DFT results

Task: estimate the HSE06 result for bismuth-IV (space group Cmce, #64) (under uniaxial strain of +4.5% in the [001] direction, other dimensions fixed).
Answer: uniaxial stress, positive in tension 2.449 GPa

Task: estimate the PBEsol result for tetragonal Mn$_2$AgAl$_3$ (space group P4/mmm, #123) (under uniaxial strain of -4.5% in the [001] direction, other dimensions fixed).
Answer: uniaxial stress, positive in tension -6.184 GPa

Task: estimate the HSE06 result for Pb2CdSnTe4 (space group R3m) (-0.5% uniaxial strain along [0001]).
Answer: uniaxial stress, positive in tension -0.212 GPa

Q: What does PBEsol give for orthorhombic MgSn$_2$As$_2$ (space group Cmc2$_1$, #36) ([100] axis strained uniaxially by -1%)?
A: The uniaxial stress, positive in tension is -0.564 GPa.

Task: estimate the r2SCAN result for tetragonal tungsten trioxide (space group P4/ncc, #130) ([001] axis strained uniaxially by -1.5%).
Answer: uniaxial stress, positive in tension -2.966 GPa

Task: estimate the MACE-MPA-0 (machine-learned potential) result for rhombohedral PtIn$_2$GeO$_6$ (space group R3, #146) (under uniaxial strain of +3.6% in the [0001] direction, other dimensions fixed).
Answer: uniaxial stress, positive in tension 7.879 GPa

Q: What does r2SCAN give for Lu3ScSb4 (space group Pm-3m) (+1.5% uniaxial strain along [111])?
A: The uniaxial stress, positive in tension is 0.752 GPa.